* Cd4Hg2S3TeSe2 [Cm]: r²SCAN (remark: doubtful: the gap is so narrow that the bands may be inverted) me* 0.06 mₑ
* IrPtGe [F-43m]: GGA-PBEsol E_form -0.25 eV/atom
* HfTa2Ge2Si4 [C222]: r2SCAN+SOC E_form -0.39 eV/atom
* AgGaGeSeS3 [P1], on the lattice of NaGaGeSeS3: r²SCAN (remark: without LO-TO splitting) top zone-centre optical mode 388 cm-1
* Hf4CN2 [I-4m2]: HSE06 E_form -1.31 eV/atom
* hydrogen [P6_3/mmc], 1 GPa: PET-MAD-S 1.6+D3(BJ) (machine-learned potential) lowest zone-center optical phonon frequency (negative if imaginary) -336.9 cm-1
* Pt10InGa [C2/m]: rSCAN (remark: doubtful: it includes the strain energy of another functional's geometry) formation energy referenced to the Cmmm phases of Pt5In and Pt5Ga 7.631 meV/atom
* BaRu2Sb2 [I4/mmm]: TM DOS near EF (about ±0.2 eV) 0.389 states/eV per atom
* MgVO3 [Cmcm]: r²SCAN max. atomic spin moment ms 0.789 Bohr magnetons
* PbHg3S2Te2 [Amm2]: GGA-PBEsol me* 0.21 mₑ
* B4P2BiSb [P-4m2]: HISS (remark: doubtful) me* 0.28 mₑ
* CdHgZn2Se4 [R3m]: r²SCAN (remark: doubtful) average κL at 300 K 1.375 W m⁻¹ K⁻¹, κL (⊥ c, 300 K) 1.763 W m⁻¹ K⁻¹, κL along the c axis at 300 K 0.600 W m⁻¹ K⁻¹, directionally averaged lattice thermal conductivity at 300 K without isotope scattering 1.401 W m⁻¹ K⁻¹
* Hf4ON [Cmmm], with the lattice vectors of Hf4CN: LDA (VWN) DOS near EF (about ±0.2 eV) 0.415 states/eV per atom
* V6Mo3MnCr2 [Cmmm]: vdW-DF-C09 calculated bandgap 0.00 eV
* L10 VIr, +1% isotropic strain within the (100) plane: revTPSS calculated bandgap 0.00 eV
* LuSbO4 [I4_1/a]: r²SCAN (remark: doubtful: two programs disagree under PBEsol; without LO-TO splitting) top zone-centre optical mode 740 cm-1
* dithallium sulfide [P-3m1], with the lattice vectors of Tl2Se: HSE06 lowest zone-center optical phonon frequency (negative if imaginary) 40.41 cm-1
* Mo2AlC [R-3m]: r2SCAN+SOC E_form -0.11 eV/atom
* CdAg2SnS4 [I-4]: WC harmonic average of the effective mass of holes over crystal directions 0.254 mₑ
* In4N2PAs [P3m1]: HSE06 calculated bandgap 0.00 eV
* Ni2AuCu [C2/m]: HISS total magnetic moment per atom 0.49 μB/atom
* Mo2SSeTe2 [R3m]: r2SCAN+rVV10 (remark: doubtful: it includes the strain energy of another functional's geometry) E_form -0.54 eV/atom
* La2MnCoSi6 [Amm2]: r²SCAN lattice parameter along the a axis 5.928 angstrom, lattice constant b 5.912 angstrom, c 9.750 angstrom, theoretical density 5.445 g/cm³, nearest-neighbor distance averaged over all atoms 2.431 angstrom, shortest center-to-vertex distance in the Si coordination polyhedron 2.247 angstrom
* BaSrPb4Te6 [C2/m]: r²SCAN lattice parameter along the a axis 8.164 angstrom, lattice constant b 14.15 angstrom, c 8.148 angstrom, theoretical density 6.804 g/cm³, nearest-neighbor distance averaged over all atoms 3.251 angstrom, conventional unit cell angle β 109.4 °